Computed values

Crystal; Symmetry; System; Functional; Remark; Result
H at an interstitial site in amorphous Ga-Zn oxide (Ga:Zn = 1:2 at. ratio); -; sample-averaged, E_F = CBM, ½H2 reference; HSE06 (relaxed in HSE06); "a learned potential made the glass; the activation energy is too high, to judge by measurements"; formation plus migration energy for long-range diffusion, from the lowest-energy site, charge state +1 0.73 eV
indium zinc oxide (amorphous, 1 In per 3 Zn); -; In atom (bonded to 6 O at 2.14 to 2.62 Å), pristine, quenched model 2; HSE06 on r2SCAN geometries; "such values missed their lab check, which had only other elements; a learned potential made the glass"; indium-115 quadrupolar coupling C_Q 235 MHz
fluorinated anatase TiO2(101), with 10.3 F per nm²; -; reaction TiCl3* + F* → Ti vacancy + TiFCl3(g) at a top Ti atom (originally bonded to 4 O and 2 F), A = 1.16 nm² per surface cell; RPBE//r2SCAN+rVV10; "not checked against measurements; a state may be metastable"; energy required for desorption of the etch product 0.13 eV
reaction Hf(N(CH3)2)2* → Hf(N(CH3)2)* + N(CH3)2* on Si-terminated HfSi(210) (axes b < c < a); -; -; rev-vdW-DF2; the saddle has no imaginary mode on a rigid slab; "Hf–N distance in the transition state, breaking bond 4.04 Å; total net Bader charge of the adsorbed species in the TS geometry -0.23 e; E_ZPE(TS) − E_ZPE(IS) -0.02 eV"
4H-SiC; P63mc; vacancy of C next to a vacancy of C, 4H polytype, charge -1, spin 1/2, on the quasi-cubic site of C and the quasi-cubic site of C, about C1 symmetry, nucleus: C with 4 Si at 1.88 to 1.90 Å, 1.88 Å from the atom with the most spin; HSE06; -; "carbon-13 contact hyperfine coupling 18.0 MHz; ¹³C anisotropic hyperfine parameter b (A∥ = a + 2b) 3.51 MHz; ∫(ρ↑ − ρ↓) dV over the atom's Voronoi cell 0.039 electrons; s contribution to the site's PAW-sphere spin magnetisation 0.003 electrons; PAW-sphere p spin population of the atom 0.015 electrons"
OH-terminated amorphous SiO2 (4.1 OH nm⁻²); -; "bis(ethylcyclopentadienyl)ruthenium adsorbed on a full inhibitor layer of trimethoxy(phenyl)silane (bound by SiPh(OMe)3 + H* → SiC8H11O2* + CH4O; 2.1 per nm²), less one molecule per cell,, 1.45 nm² slab cell, gas phase at 10 Pa"; transition-state theory on r2SCAN+rVV10; "not checked against measurements; one patch of a glass that a learned potential made; the reference layer relaxed to a lower form; the slab has a lower form; with estimated vibrations"; log10 of the equilibrium fractional coverage of the molecular (non-dissociated) precursor state at 250 °C, ignoring its reactions -6.0
polar Pca2₁ ZrO2 containing Fe on 6.25% of cation sites together with compensating O-site vacancies on 1.56% of O sites; -; zero pressure, one Zr30Fe2O63 SQS; r2SCAN+rVV10; not checked against measurements; one third of the trace of the optical dielectric tensor 5.14
phosphosilicate glass (PSG) with P:Si = 1:8 (Si32P4O74 model); -; reaction Si-O + HF → Si-F + H-O of one molecule with one Si-O bond, in the final state of the reaction at Si in 4-fold O coordination, cleaving a typical 1.6 Å bond to O that linked 2 Si at an angle of 156°; r2SCAN+rVV10; the glass is a bond-switching model; "attacked-Si Bader charge 3.28 e; net Bader charge on the departing O -1.46 e; q_Bader(F of the molecule) -0.85 e; net atomic charge of the transferred H from Bader analysis 0.66 e"
YCl2 + I channel of gas-phase YCl2I dissociation; -; -; B2GP-PLYP-D3(BJ)//ωB97X-D3(BJ); not checked against measurements; D_0 3.87 eV
Mo(OH)Cl4* + H* -> MoCl4* + H2O* on Mo (321); -; -; harmonic transition-state theory on rev-vdW-DF2; "this method missed its lab check on barriers; only an estimate, as no saddle converged"; "log₁₀(k_1/s⁻¹), forward step, per site with θ = 1 for each adsorbed reactant, T = 200 °C 4.6; log₁₀(k_1/s⁻¹), forward step, per site with θ = 1 for each adsorbed reactant, T = 300 °C 6.6; log₁₀(k_1/s⁻¹), forward step, per site with θ = 1 for each adsorbed reactant, T = 400 °C 7.9"
vapor-phase conversion of SiBr4 and AlH(CH3)2 into SiHBr3 and Al(CH3)2Br by exchange of ligands; -; -; transition-state theory with Eckart tunneling on PW6B95-D3(BJ)//ωB97X-D3(BJ); "not checked against measurements; overstated, as the saddle lies below the reactants"; "log₁₀[k_∞(100 °C)/(cm³ molec⁻¹ s⁻¹)] -13.8; log₁₀[k_∞(200 °C)/(cm³ molec⁻¹ s⁻¹)] -14.0; log₁₀[k_∞(300 °C)/(cm³ molec⁻¹ s⁻¹)] -14.2; log₁₀[k_∞(400 °C)/(cm³ molec⁻¹ s⁻¹)] -14.2"
monoclinic hafnium(IV) oxide; -; tantalum substituting for hafnium complexed with silicon substituting for hafnium, defect charge +1, C1 point symmetry; HSE06 at r2SCAN's lattice; -; average Si–O bond length over 3 bonds to the defect Si 1.661 Å
wurtzite AlN; P63mc; Se on N's site, charge +1, no free-carrier scattering, 1e20 defects/cm³; HSE06 (partly with r2SCAN force constants) + T-matrix and Boltzmann transport; "the same calculation in r2SCAN missed its lab check on dopants that give free carriers; the defect's scattering is probably a little low"; "κ_lat perpendicular to c at 300 K 131 W/mK; lattice thermal conductivity along the c axis at 300 K 130 W/mK"
dissociation step P2* → 2P* on the silicon-terminated (011) surface of IrSi (indexed with b < a < c); -; -; optB88-vdW//rev-vdW-DF2; not checked against measurements; ΔE of reaction with adsorbates at infinite separation 0.74 eV
β-Si3N4 (10-10) surface with NH2 and NH densities of 4.5 and 4.5 nm⁻², respectively; -; reaction NH2* + H2S → SH* + NH3 (surface group's replacement), lateral cell area of 1.32 nm²; HSE06-D3(BJ)//r2SCAN+rVV10; not checked against measurements; "adsorption energy before reaction (negative if bound) -0.52 eV; reaction energy from separated reactants to separated products 0.09 eV; overall reaction energy at the best site found, separated reactants to separated products -0.03 eV; ΔE_rxn from the separated reactants to the adsorbed products, prior to desorption -0.34 eV; desorption energy of the gas-phase product 0.43 eV"
Pca2_1 Hf0.5Zr0.5O2 (111) slab in vacuum (4 cation layers); -; adsorbate-free, polar along c, Hf and Zr ordered in alternate layers; one-shot HSE06 on r2SCAN+rVV10 orbitals and geometries; "not checked against measurements; the k-mesh can miss a band edge"; "electron affinity χ of the positively poled surface, referenced to the bulk conduction band minimum 1.52 eV; electron affinity of the P− face measured from the bulk E_C 3.02 eV"
amorphous oxide with a metal composition of In:Ga:Zn = 4:2:3; -; "In atom (bonded to 5 O and 1 H; to 5 O without the defect; 2.26 Å from the defect) at an O vacancy holding two H (charge 0; as two H on metals; the missing O was bonded to 4 In; nearest metals In at 2.1 Å, In at 2.2 Å, In at 2.6 Å, In at 2.6 Å and In at 3.3 Å)"; r2SCAN; "not checked against measurements; a learned potential made the glass; with the core hole its sign may differ"; "initial-state In 1s core-level shift (CLS) from the mean In binding energy in the defect-free film -0.21 eV; initial-state ΔBE(In 1s) vs. the same atom without the defect -0.12 eV"
Li5Sn2; R-3m; r2SCAN structure; HSE06 + Boltzmann transport with a constant mean free path; the same calculation in r2SCAN missed its lab check; "initial slope dρ_H/dB of the ordinary Hall resistivity for B ∥ a at 295 K (negative if electron-like) 3.93 ×10⁻¹⁰ m³/C; normal Hall coefficient at 295 K in a weak magnetic field parallel to c (negative for n-type conduction) 2.39 ×10⁻¹⁰ m³/C; ordinary ⟨R_H⟩ (295 K, B → 0, orientation average) 3.42 ×10⁻¹⁰ m³/C"
amorphous Zr2Al2O7; -; one He atom, at one cell's bottleneck, in a ring of 2 Al, 2 Zr and 4 O atoms, centred 1.59 Å from the nearest atom of the undisturbed glass, closest contact He to Al 1.74 Å; transition-state theory on r2SCAN+rVV10; "not checked against measurements; a learned potential made the glass; bonds of the glass change; uncertain by an order of magnitude or more; a real film may be far more permeable"; "log10(P in mol/m/s/Pa) for the given cell, dilute-gas regime, 25 °C -48.8; log10(P in mol/m/s/Pa) for the given cell, dilute-gas regime, 200 °C -35.8; log10(P in mol/m/s/Pa) for the given cell, dilute-gas regime, 400 °C -29.2"
GaP (gallium monophosphide); -; zinc substituting for gallium, charge state -1; HSE06; -; "distance between Zn and its 4 nearest P neighbours 2.36 Å; Zn–P stretching force constant for the 4 nearest P neighbors 5.0 eV/Å²"
Pd at the coincidence boundary between Cu (111) and Ru (0001); -; substituting on the most compressed Cu site, one solute atom per 0.72 nm², matched at 13:12 surface cells, rotated by 16.1°, Ru strained by -2.7% and -2.7%; r2SCAN; "not checked against measurements; an idealized interface, with no sites tried inside the Ru"; segregation energy ΔE_seg from a bulk Cu substitutional site (negative if bound) 0.07 eV
CdTe; F-43m; in shear on (111) along [1-10], other stresses relaxed; r2SCAN; -; minimum eigenvalue of the acoustic tensor at 35% shear strain 0.8 GPa
Hf1 Ni1 Si1; Pnma; at the r2SCAN equilibrium geometry, lattice constants ordered b < a < c; r2SCAN; -; "ballistic-limit conductance per cross-sectional area, current crossing the (001) plane 0.0632 ×10¹⁵ S/m²; ballistic-limit conductance per cross-sectional area, current crossing the (100) plane 0.0556 ×10¹⁵ S/m²; ballistic-limit conductance per cross-sectional area, current crossing the (010) plane 0.0745 ×10¹⁵ S/m²; ballistic-limit conductance per cross-sectional area, current crossing the (110) plane 0.0717 ×10¹⁵ S/m²; ballistic-limit conductance per cross-sectional area, current crossing the (101) plane 0.0630 ×10¹⁵ S/m²; ballistic-limit conductance per cross-sectional area, current crossing the (011) plane 0.0727 ×10¹⁵ S/m²"
elementary step Ta(CH3)Cl2* + * → Ta(CH3)Cl* + Cl* on Al3Ta(110) with Al termination; -; -; harmonic transition-state theory on rev-vdW-DF2; this method missed its lab check on barriers; "log10(k_f/s⁻¹) at 200 °C 8.0; log10(k_f/s⁻¹) at 300 °C 8.9; log10(k_f/s⁻¹) at 400 °C 9.6; 300 °C reverse rate constant per site at unit coverages, log10(k/s⁻¹) 9.7"
the gas-phase dissociative ionization e⁻ + AlCl(NHMe) → AlCl + NHMe⁺ (rearranged) + 2 e⁻; -; -; PBE0-D3(BJ)//ωB97X-D3(BJ); not checked against measurements; thermochemical reaction threshold ΔE(0 K) 8.29 eV
indium gallium oxide (amorphous, 1 In per 2 Ga); -; "Ga atom (bonded to 5 O; to 4 O without the defect; 2.50 Å from the defect) at interstitial H (charge -1; as a hydroxyl; nearest metals Ga at 2.5 Å, In at 2.6 Å, Ga at 2.6 Å, In at 2.8 Å and Ga at 2.9 Å)"; LAK on r2SCAN geometries; "such values missed their lab check; a learned potential made the glass; metals trap two of the electrons, and in HSE06 such forms are almost never as stable as charge +1; includes a lasting rearrangement of the glass"; ⁷¹Ga quadrupole coupling constant (C_Q) -13.8 MHz
Al3O3N glass; -; reaction Al-O + H2O → Al-OH + H-O of one molecule with one Al-O bond, at one Al–O bond (1.74 Å) chosen for its low-lying transition state, where the attacked Al has 3 O and 1 N neighbors and the leaving O has 3 Al, at 117° and 126° to the bond; r2SCAN+rVV10; "a learned potential made the glass; other bonds change too; the attacked bond doesn't fully break"; "ZPE correction to the barrier measured from the separated reactants (free gas and empty glass) 0.03 eV; ΔE_ZPE for the reaction (starting from the free gas and the empty glass) 0.15 eV"
gaseous SbOF3; -; name: trifluorooxoantimony; binary-encounter-Bethe (BEB) theory on Hartree-Fock orbitals with an ωB97M-V threshold; not checked against measurements; "peak total electron-impact ionisation cross-section 7.18 Å²; electron energy at which the ionization cross section peaks 108 eV"
dissociation of adsorbed SiCl4 into SiCl3* and Cl* on Si-terminated t-MoSi2(112) (tetragonal); -; -; RPBE//rev-vdW-DF2; the reactant is unbound in this method, so this means little; transition-state energy relative to the adsorbed reactant 1.13 eV
CH2CH2OH adsorbed on the Ru(0001) surface with 1.9 preadsorbed EtCp ligands per nm²; -; lateral cell area: 1.59 nm²; rev-vdW-DF2; "this method missed its lab check on clean surfaces; the clean surface's cell may differ in width"; weakening of adsorption relative to the clean surface (positive if weaker) 0.22 eV
indium zinc oxide (amorphous, 1 In per 1 Zn); -; "In atom (bonded to 6 O; 2.55 Å from the defect) at an O vacancy holding one H (charge -1; as H on metal; the missing O was bonded to 4 In; nearest metals In at 1.9 Å, In at 2.1 Å, In at 2.3 Å, In at 2.6 Å and Zn at 3.1 Å)"; r2SCAN; "such values missed their lab check, which had only other elements; a learned potential made the glass; it may ionize in a larger cell; metals trap two of the electrons, and in HSE06 such forms are almost never as stable as charge +1; the sign means little, as η is near 1"; "indium-115 quadrupolar coupling C_Q -278 MHz; electric field gradient asymmetry parameter 0.94"
reaction Ni(CH3N(CH3)CH2C(CH3)O)(dmap)* → Ni(dmap)* + CH3N(CH3)CH2C(CH3)O* on Ni(111); -; dmap: 1-dimethylamino-2-propoxide; optB88-vdW//rev-vdW-DF2; "the same calculation in rev-vdW-DF2 missed its lab check; no saddle was found on the path"; activation energy along the proposed path, from the adsorbed reactant 0.36 eV